Computed values

At the rigid-ion Morse (force field) level, orthorhombic O4SiTi [Cmmm, #65] (+1.5% biaxial strain in the (010) plane) (remark: without LO-TO splitting) shows a highest-frequency Γ mode without LO–TO splitting of 931 cm-1.
According to r2SCAN, Si2CGe [Pmn21] (+1.5% biaxial strain in the (001) plane) has a density of states N(E) averaged over approximately EF ± 0.2 eV of 0.167 states/eV per atom.